Simulation summary

Mg5Pb (space group R32), neutral Mg vacancy (next to 9 Mg and 3 Pb), 24-atom cell / PBEsol (remark: doubtful) / mean density of states in a window of roughly ±0.4 eV centred on E_F 0.446 states/eV per atom
Mg3Ag (space group Immm) / revPBE (remark: doubtful: it includes the strain energy of another functional's geometry) / formation enthalpy -0.11 eV atom⁻¹
rhombohedral ZnCdO₂ (space group R3m, #160) / PBE / unit-cell parameter a 3.421 Å / unit-cell parameter c 17.21 Å / crystallographic density D_x 5.992 g/cc / average distance from each atom to its closest neighbor 2.046 Å / shortest interatomic contact 1.964 Å
wurtzite CdS (space group P63mc), (11-20) surface, 4.1 Å film / PBEsol+D3(BJ) / E_vac − E_CBM 3.50 eV; vs expt.: CdS (P63mc): electron affinity 4.5 eV (n-type)
rock-salt InN, (001) surface plane, 4.6 Å thin film / PBEsol / work function Φ 4.29 eV
rock-salt SnTe (space group Fm3̄m, #225), (001) surface plane, 18.9 Å thin film / LAK (remark: doubtful: it includes the strain energy of another functional's geometry) / E_surf 0.10 J/m²
orthorhombic SnSiO₄ (space group Cmmm, #65) / SevenNet-l3i5 (machine-learned potential) / formation enthalpy -2.00 eV atom⁻¹
InGa2PAs2 (space group Imm2), neutral As-on-P antisite, 30-atom cell / PBEsol / computed largest gap near E_F 0.275 eV / computed gap between the highest occupied and lowest unoccupied levels 0.275 eV
hexagonal TaSiC₂ (space group P6₃mc, #186), point defect In_Si, 1 in every 8 substituted / PBE / energy of substitution 1.66 eV
tetragonal ZrHf₃O₈ (space group P4̄m2, #115), point defect Ta_Hf (site 1 of 2), 16.7% Ta-doped / r²SCAN / net spin magnetisation per cell 0.996 Bohr magnetons / maximum site-projected spin moment 0.712 Bohr magnetons
HT-clinoenstatite MgSiO₃, (001) surface plane, 5.0 Å thin film / PET-OMat-S (machine-learned potential) / E_surf 1.03 J/m²
Fe3PtNi2 (space group Cmmm) / EAM (force field) / softest optical mode frequency at q = 0 (negative if unstable) 124.5 cm⁻¹
Pd3Fe (space group Pmmn), (100) surface, 6.7 Å film / PBE / mean density of states in a window of roughly ±0.2 eV centred on E_F 0.975 states/eV per atom / spin polarization P close to the Fermi level -46.64 % / maximum site-projected spin moment 3.370 Bohr magnetons
GaBPAs (space group R3m), S substituting for As, 1 in 7 / r²SCAN / unit-cell parameter a 3.567 Å / unit-cell parameter c 18.16 Å / average of the 4 shortest interatomic distances from the doping site 2.240 Å / change in cell volume per atom -1.729 %
orthorhombic Al₂GaP₃ (space group Imm2, #44), (010) surface plane, 11.7 Å thin film / PBE / E_vac − E_CBM 4.24 eV
BiGaTe3 (space group C2/m) / r²SCAN / crystallographic density D_x 7.064 g/cc / average distance from each atom to its closest neighbor 2.873 Å / unit-cell parameter a 19.38 Å / b lattice parameter 4.223 Å / unit-cell parameter c 7.814 Å / angle between the a and c axes of the conventional cell 103.4 deg